transition-state theory on optB88-vdW//r2SCAN+rVV10 run on amorphous SiO2 with 4.1 OH per nm², reaction O-H* + RuO4 → O-RuO3(OH)* at a full inhibitor layer of 1,2,4-triazole (bound by triazole + OH* → C2H2N3* + H2O; 3.4 per nm²), 1.45 nm² cell, gas at 10 Pa (remark: not checked against measurements; an unconfirmed saddle; one patch of a glass that a learned potential made; the product can fall back, so it assumes a further step that takes 1 s; the slab has a lower form; with estimated vibrations) finished: log10 of the net rate per site in s⁻¹ at 150 °C, ignoring competing reactions = -27.3, log10 of the net rate per site in s⁻¹ at 250 °C, ignoring competing reactions = -24.4, log10 of the net rate per site in s⁻¹ at 350 °C, ignoring competing reactions = -22.4